Calculated properties

formula  space group  case  functional  remark  surface energy [J/m2]
Ta3CN2  No. 40  (010) facet, 9.0 Å thick layer  DFT-PBE  doubtful: it includes the strain energy of another functional's geometry  3.53
α-PbF2  Pnma  (001) surface, 7.8 Å film  RPBE  doubtful: it includes the strain energy of another functional's geometry  0.07